Within DFT-r2SCAN, a P substitutional on Si (site 8 of 8) in Si$_{4}$CGe$_{3}$ [#25] (x_P = 12.5%) is found to have a lattice parameter along the a axis of 3.713 Å, a b-axis lattice constant of 3.782 Å, a cell parameter along the c axis of 20.89 Å, a mean distance between the dopant and its 2 nearest neighbours of 2.062 Å and a volume change per atom of -0.085 %.

Within DFT-r2SCAN, a Pd substitutional on Pt in PtAg$_{3}$ [#221] (on 1 of 8 sublattice sites) is found to have a lattice parameter along the a axis of 4.051 Å, a mean distance between the dopant and its 12 nearest neighbours of 2.864 Å and a volume change per atom of -0.021 %.

A Co substitutional on Cu (site 1 of 2) in PtNiCu$_{2}$ [#119] (x_Co = 10%) was studied in DFT-PBEsol, where its lattice parameter along the a axis equals 3.659 Å, its cell parameter along the c axis equals 7.210 Å, its mean distance between the dopant and its 12 nearest neighbours equals 2.565 Å and its volume change per atom equals -0.248 %.

Within DFT-r2SCAN, KTlTeSe$_{4}$ [#8] is found to have a lattice parameter along the a axis of 10.67 Å, a b-axis lattice constant of 8.527 Å and a cell parameter along the c axis of 5.204 Å.

Within DFT-r2SCAN, V$_{5}$Pt$_{4}$Ni [#123] is found to have a lattice parameter along the a axis of 2.668 Å, a cell parameter along the c axis of 19.08 Å, a mass density of 13.38 g/cc, a mean nearest-neighbour distance of 2.635 Å and a min. internuclear distance of 2.561 Å.

A Ni substitutional on Pt (next to 5 Al and 7 Pt) in Pt$_{5}$Al$_{3}$ [#55] (on 1 of 20 sublattice sites) was studied in DFT-r2SCAN, where its lattice parameter along the a axis equals 5.389 Å, its b-axis lattice constant equals 10.74 Å, its cell parameter along the c axis equals 3.972 Å, its mean distance between the dopant and its 12 nearest neighbours equals 2.701 Å and its volume change per atom equals -1.040 %.

A Li substitutional on In in IGZO [#160] (on 1 of 4 sublattice sites) was studied in DFT-r2SCAN, where its lattice parameter along the a axis equals 3.305 Å, its cell parameter along the c axis equals 26.01 Å and its volume change per atom equals 0.625 %.

Within DFT-r2SCAN, LaAuGaAl$_{2}$ [#44] is found to have a lattice parameter along the a axis of 4.350 Å, a b-axis lattice constant of 4.398 Å, a cell parameter along the c axis of 10.83 Å, a mass density of 7.370 g/cc, a mean nearest-neighbour distance of 2.681 Å and a min. internuclear distance of 2.493 Å.